{"compound": "bromellite (beryllia)", "system": "Ar in an interstitial position (Ar_{i})", "method": "hybrid DFT (HSE06)", "distance from the Ar atom to its nearest neighbour, Be (charge 0) [Å]": 1.81, "distance from the Ar atom to its nearest neighbour, Be (charge -2) [Å]": 1.99, "distance from the Ar atom to its nearest neighbour, Be (charge -4) [Å]": 1.85}